Rh3Pd(110) surface (space group P4/mmm), 3.8 Å film
functional: hybrid DFT (HSE06)
density of states N(E) averaged over approximately E_F ± 0.2 eV: 1.202 states/eV per atom

Ca4N2Se (space group Cmcm), Cl substituting for Se, 1 in 4
functional: DFT (PBEsol)
remark: doubtful: the moment doesn't fit the electron count, so bands are partly filled on this k-mesh
M_tot per cell: 0.767 μB
maximum atom-resolved spin moment: 0.057 μB